At the HISS level, an Al₂Ga₃P₅(100) slab [Imm2] (3.9 Å film) shows a calculated band-gap energy of 3.1 eV.